Task: estimate the rVV10 result for a neutral Se vacancy (next to 3 Ge) in SnGeSe2 [Pmn21] (32-atom cell).
Answer: mean radial shift ⟨Δr⟩ of the defect's first neighbours (negative if inward) -0.431 angstrom and maximum displacement of a host atom from its unrelaxed position 0.517 angstrom

Task: estimate the DFT (PBEsol) result for Ti_Al⁰ (site 2 of 4) in Ti₃Al₅ [Pmmm] (32-atom cell).
Answer: mean radial shift ⟨Δr⟩ of the defect's first neighbours (negative if inward) -0.010 angstrom and maximum displacement of a host atom from its unrelaxed position 0.042 angstrom

Task: estimate the DFT (PBE) result for V_W⁰ (site 2 of 2) in MgZnW₂O₈ [P2] (24-atom cell).
Answer: mean radial shift ⟨Δr⟩ of the defect's first neighbours (negative if inward) -0.202 angstrom and maximum displacement of a host atom from its unrelaxed position 1.688 angstrom

Task: estimate the DFT (PBEsol) result for V_Mg⁰ (7-fold site) in alpha-Mg₃Sb₂ (30-atom cell).
Answer: mean radial shift ⟨Δr⟩ of the defect's first neighbours (negative if inward) -0.082 angstrom and maximum displacement of a host atom from its unrelaxed position 0.260 angstrom

Q: What does PBE+D3(BJ) give for V_S⁰ (site 5 of 8) in NbWMo₂S₈ [P3m1] (36-atom cell)?
A: The mean radial shift ⟨Δr⟩ of the defect's first neighbours (negative if inward) is 0.006 angstrom and the maximum displacement of a host atom from its unrelaxed position is 0.091 angstrom.

Q: What does PBE+D3(BJ) give for V_Se⁰ in WSe₂ [P6₃/mmc] (under -3% of biaxial strain in the (0001) plane, 24-atom cell)?
A: The mean radial shift ⟨Δr⟩ of the defect's first neighbours (negative if inward) is -0.075 angstrom and the maximum displacement of a host atom from its unrelaxed position is 0.097 angstrom.

Q: What does DFT (r2SCAN) give for V_N⁰ (site 3 of 4) in ordered Al₀.₂₅Ga₀.₇₅N [P3m1] (32-atom cell)?
A: The mean radial shift ⟨Δr⟩ of the defect's first neighbours (negative if inward) is -0.066 angstrom and the maximum displacement of a host atom from its unrelaxed position is 0.067 angstrom.

Q: What does DFT (PBE) give for Ge_Si⁰ in Mg₂GeSiO₆ [R3] (40-atom cell)?
A: The mean radial shift ⟨Δr⟩ of the defect's first neighbours (negative if inward) is 0.087 angstrom and the maximum displacement of a host atom from its unrelaxed position is 0.105 angstrom.

Task: estimate the DFT (PBE) result for V_Rb⁰ in KRbSn₂O₃ [R3̄m] (28-atom cell).
Answer: mean radial shift ⟨Δr⟩ of the defect's first neighbours (negative if inward) 0.156 angstrom and maximum displacement of a host atom from its unrelaxed position 0.161 angstrom

Task: estimate the DFT (PBE) result for a neutral vanadium-on-niobium antisite defect in NbVO₅ [P1] (28-atom cell).
Answer: mean radial shift ⟨Δr⟩ of the defect's first neighbours (negative if inward) -0.104 angstrom and maximum displacement of a host atom from its unrelaxed position 0.159 angstrom

Q: What does DFT (PBEsol) give for Sn_Si⁰ (site 3 of 4) in SnSi₄C₃Ge₂ [P3m1] (30-atom cell)?
A: The mean radial shift ⟨Δr⟩ of the defect's first neighbours (negative if inward) is 0.290 angstrom and the maximum displacement of a host atom from its unrelaxed position is 0.290 angstrom.

Task: estimate the DFT (r2SCAN) result for V_Ti⁰ (site 1 of 3) in HfZr₂Ti₃N₆ [P1] (36-atom cell).
Answer: mean radial shift ⟨Δr⟩ of the defect's first neighbours (negative if inward) 0.093 angstrom and maximum displacement of a host atom from its unrelaxed position 0.141 angstrom

Q: What does DFT (PBEsol) give for V_Hf⁰ in ordered Hf₀.₂₅Ti₀.₇₅O₂ [P4̄m2] (48-atom cell)?
A: The mean radial shift ⟨Δr⟩ of the defect's first neighbours (negative if inward) is 0.176 angstrom and the maximum displacement of a host atom from its unrelaxed position is 0.545 angstrom.

Q: What does DFT (PBE) give for V_In⁰ (site 2 of 3) in ordered In₀.₇₅Al₀.₂₅As [R3m] (32-atom cell)?
A: The mean radial shift ⟨Δr⟩ of the defect's first neighbours (negative if inward) is -0.288 angstrom and the maximum displacement of a host atom from its unrelaxed position is 0.370 angstrom.

Q: What does DFT (PBEsol) give for In_As⁰ in In₃AsSb₂ [P3m1] (24-atom cell)?
A: The mean radial shift ⟨Δr⟩ of the defect's first neighbours (negative if inward) is 0.086 angstrom and the maximum displacement of a host atom from its unrelaxed position is 0.131 angstrom.

Q: What does DFT (PBE) give for V_Zr⁰ in α-Zr (36-atom cell)?
A: The mean radial shift ⟨Δr⟩ of the defect's first neighbours (negative if inward) is -0.018 angstrom and the maximum displacement of a host atom from its unrelaxed position is 0.040 angstrom.

Task: estimate the DFT (PBE) result for Ge_Si⁰ (site 7 of 7) in ordered Ge₀.₃Si₀.₇ [Cm] (30-atom cell).
Answer: mean radial shift ⟨Δr⟩ of the defect's first neighbours (negative if inward) 0.044 angstrom and maximum displacement of a host atom from its unrelaxed position 0.044 angstrom

Q: What does PBE+D3(BJ) give for V_S⁰ (next to 3 In) in In₃GaSe₂S₂ [P3m1] (32-atom cell)?
A: The mean radial shift ⟨Δr⟩ of the defect's first neighbours (negative if inward) is -0.239 angstrom and the maximum displacement of a host atom from its unrelaxed position is 0.240 angstrom.

Q: What does DFT (PBE) give for V_Al⁰ in alpha-NaAlO₂ (under +1.2% of biaxial strain in the (0001) plane (on the ordered crystal's own axes), 28-atom cell)?
A: The mean radial shift ⟨Δr⟩ of the defect's first neighbours (negative if inward) is 0.186 angstrom and the maximum displacement of a host atom from its unrelaxed position is 0.200 angstrom.

Q: What does DFT (PBEsol) give for a neutral Ta-on-Hf antisite in HfTa2C3 [P-3m1] (48-atom cell)?
A: The mean radial shift ⟨Δr⟩ of the defect's first neighbours (negative if inward) is -0.034 angstrom and the maximum displacement of a host atom from its unrelaxed position is 0.035 angstrom.

Q: What does DFT (r2SCAN) give for V_B⁰ in hexagonal HfB₂ (24-atom cell)?
A: The mean radial shift ⟨Δr⟩ of the defect's first neighbours (negative if inward) is 0.041 angstrom and the maximum displacement of a host atom from its unrelaxed position is 0.041 angstrom.

Q: What does DFT (PBEsol) give for Pt_Te⁰ in PtSeTe [P3m1] (27-atom cell)?
A: The mean radial shift ⟨Δr⟩ of the defect's first neighbours (negative if inward) is -0.094 angstrom and the maximum displacement of a host atom from its unrelaxed position is 0.249 angstrom.

Task: estimate the DFT (PBEsol) result for V_Hf⁰ in HfNb₂CN₂ [P3̄m1] (24-atom cell).
Answer: mean radial shift ⟨Δr⟩ of the defect's first neighbours (negative if inward) 0.076 angstrom and maximum displacement of a host atom from its unrelaxed position 0.099 angstrom

Q: What does DFT (PBE) give for Cu_Li⁰ (5-fold site) in LiCuO [C2/m] (24-atom cell)?
A: The mean radial shift ⟨Δr⟩ of the defect's first neighbours (negative if inward) is 0.043 angstrom and the maximum displacement of a host atom from its unrelaxed position is 0.206 angstrom.